Compound	Space group	Theory	Shear modulus [GPa]	Young's modulus [GPa]
orthorhombic GdMoO$_{3}$	Pnma	r2SCAN+U	72	190
YGeRuO6	P312	r²SCAN	78	204
Be5SiP2	I-4m2	r2SCAN+rVV10	81.6	191
Ag2GeS3	Cmc21	r²SCAN	14	40
Li2V3O5	C2/m	r2SCAN+U	104	253
C6Te2F12	P21/c	r2SCAN+rVV10	8	20
η-Nb$_{3}$Fe$_{3}$N	-	r²SCAN	116	295
monoclinic Ca$_{2}$ScNbO$_{6}$	P2$_{1}$/c	r²SCAN	96	241
tetragonal AgZn$_{2}$AlO$_{4}$	I$\bar{4}$2m	r²SCAN	33	92
Cs2CoO3	Cmce	r²SCAN	15	38
orthorhombic MnFe$_{2}$F$_{8}$	Cmmm	r2SCAN+U	38	98
orthorhombic YFe$_{2}$Co$_{2}$Cu	Amm2	r²SCAN	49	130
cubic LuCu$_{7}$O$_{12}$	Im$\bar{3}$	r2SCAN+U	96	249
tetragonal MgAu	I4$_{1}$/amd	r²SCAN	36	96
hexagonal Zr$_{2}$Mn$_{3}$Ge	P6$_{3}$/mmc	r²SCAN	81	189
tetragonal NdCoGe	P4/nmm	r²SCAN	45	112
cubic Ti$_{3}$Mn$_{3}$C	Fd$\bar{3}$m	GGA-PBEsol	102	265
triclinic Bi$_{2}$SnO$_{6}$	P$\bar{1}$	r²SCAN	54	137
tetragonal La$_{2}$Th$_{3}$	I4/mmm	r2SCAN+rVV10	28.5	69
tetragonal Cs$_{2}$TlGaO$_{4}$	I$\bar{4}$	r²SCAN	20	53
Sr2TiReO6	Fm-3m	r²SCAN	106	269
monoclinic ScPS$_{4}$	P2$_{1}$/c	r²SCAN	5	14
Fe4NiPt2Ga	I4/mmm	r²SCAN	81	213
hexagonal Laves phase ZrAl$_{2}$	-	r²SCAN	99	234
Mn7CrO8	P42/mmc	r2SCAN+U	27	75
rhombohedral ZnMo$_{2}$O$_{7}$	R$\bar{3}$	r²SCAN	17	39
hexagonal BiHg$_{3}$Se$_{4}$I	P6$_{3}$mc	r²SCAN	11	27
orthorhombic MgCoN	Pnma	GGA-PBEsol	69	181
tetragonal LaCu$_{2}$Si$_{2}$	I4/mmm	r²SCAN	73	179
hexagonal FeRu$_{4}$AlB$_{2}$	P$\bar{6}$m2	r²SCAN	128	327
Pt3CuSnGe3	Pm	r2SCAN+rVV10	41.7	114
CsTi3Bi5	P6/mmm	r²SCAN	15	38